Calculated properties

* Cs8Mg3Cd9Te4S12 (space group #7): HSE06 theoretical least direct gap 3.06 eV
* SrLaAlGeO6 (space group R3), interstitial Au: the study of a defect (r2SCAN, against HSE06's band edges) defect's formation energy in mid-gap, under the growth that favours it 9.14 eV, mid-gap cost of interstitial Au from its element 9.14 eV
* intermetallic Ba3CaAl8 (space group #51): a learned potential, on a structure that the potential relaxed and DFT didn't volume by a learned potential, on a structure that it relaxed and DFT didn't 25.64 Å³ per atom, formation energy by a learned potential, on a structure that it relaxed and DFT didn't -0.300 eV per atom, energy above rivals by a learned potential, on a structure that it relaxed and DFT didn't 13 meV per atom
* neodymium nickel germanide (NdNi2Ge2) (space group #139), (103) slab, no spin: r2SCAN surface energy 1.18 J/m2
* intermetallic Pd19Tl5 (space group #47), (312) slab: r2SCAN adsorption energy of whole H2O in r2SCAN -0.38 eV
* Cs2Ba4Hf3Ta2O16 (space group #139): r2SCAN net magnetic moment 0.00 μB/atom
* intermetallic TaRu4Al3 (space group #123): r2SCAN formation energy -0.79 eV/atom
* cobalt tin telluride (Co2Sn3Te3) (space group #148): r2SCAN+rVV10 volume 23.5 Å³/atom
* Cd4ZnBe3S8 (space group Pc): r2SCAN+rVV10 bulk modulus 77 GPa
* lutetium cobalt oxide (Lu2Co3O7) (space group #58): r2SCAN shear modulus 67 GPa, Young's modulus 176 GPa
* lanthanum gallium titanium oxide (La5Ga3Ti3O18) (space group #12): HSE06 formation energy -3.09 eV/atom
* UO2Cl2·H2O (space group P21/m): HSE06 theoretical least direct gap 4.26 eV, theoretical band gap with spin-orbit coupling 3.86 eV